Computed values

Calculations on Bi3AsTe3 in P2_1/m, No. 11 with r2SCAN+rVV10 yield a mean electron effective mass of 0.17 m_e.

Calculations on BaCa4Cu2N4 in P4/ncc, No. 130 with DFT-r2SCAN yield a mean electron effective mass of 0.82 m_e.

With r2SCAN+rVV10, we obtain for K2CdGeSe4 in I-42m, No. 121 a mean electron effective mass of 0.49 m_e.

Calculations on RbFeZrSe3 in P2_1/m, No. 11 with r2SCAN+rVV10 yield a mean electron effective mass of 0.94 m_e.

Calculations on NpPu4O10 in I4/m with DFT-r2SCAN yield a mean electron effective mass of 7.30 m_e.

Calculations on FeCr(PO4)2 in R3 with r2SCAN+U yield a mean electron effective mass of 7.90 m_e.

Calculations on MgFeAlCr3O8 in P1, No. 1 with r2SCAN+U yield a mean electron effective mass of 2.10 m_e.

Calculations on Cs2LaGdO4 in P-3m1, No. 164 with DFT-r2SCAN yield a mean electron effective mass of 0.58 m_e.

Calculations on CsNaAgF6 in C2, No. 5 with DFT-r2SCAN yield a mean electron effective mass of 29.00 m_e.

Calculations on Rb2PbU3O12 in R-3m, No. 166 with DFT-r2SCAN yield a mean electron effective mass of 5.90 m_e.

With DFT-r2SCAN, we obtain for BaBeF4 in Pnma, No. 62 a mean electron effective mass of 0.55 m_e.

With DFT-r2SCAN, we obtain for CaBiO(CO3)F in Pcca, No. 54 a mean electron effective mass of 0.54 m_e.

Calculations on C11H15NO4 in P2_1, No. 4 with r2SCAN+rVV10 yield a mean electron effective mass of 13.00 m_e.

Calculations on RbAgHCl3 in C2/m with r2SCAN+rVV10 yield a mean electron effective mass of 0.71 m_e.

With r2SCAN+rVV10, we obtain for Cs2KAs in P6_3/mmc, No. 194 a mean electron effective mass of 0.22 m_e.

With r2SCAN+rVV10, we obtain for Cs3K2AgCl6 in C2/m a mean electron effective mass of 0.45 m_e.